Crystal; Symmetry; Case; Theory; Remark; Electron effective mass [electron masses]
AuLiS; Cmcm; -; GGA-PBEsol; -; 0.29
CrNa3Br6; P-31c, #163; -; GGA-PBEsol; -; 4.42
hexagonal La2O3; P-3m1, #164; [0001]–[1-100] shear strain: +3.6%; HSE06; -; 1.00
LaFCl2; R3m, #160; -; HSE06+D3; -; 1.26
Cs6O2ClBr; Cmmm, #65; -; r²SCAN; -; 0.38
Sr2Bi2O2Se3; C2/m; +3% biaxial strain in the (001) plane, other dimensions held; GGA-PBEsol; doubtful; 0.30
C12H24N2S2; P-1, #2; -; TASK; -; 3.75
Cs2GeClBr3; Immm; -; SCAN; -; 0.20
BiCa4Te2Br; P2, #3; -; r²SCAN; doubtful; 0.37
ZrNa2SeO6; R-3, #148; -; GGA-PBEsol; -; 0.52
Al4GaP4As; R3m, #160; -; TM; -; 0.33
AuRbTeSe2; C2/c, #15; -; OFR2; -; 0.36
Cd2BeSe2Te; P3m1, #156; -; LDA; -; 0.09
PbRb2Br2I2; I4/mmm, #139; -; AM05; -; 0.25
1T-PtS2; -; [11-20]–[0001] shear strain: +2.25%; HSE06+D3; doubtful; 0.32
RbSrCl3; R-3; -; GGA-PBEsol; -; 0.44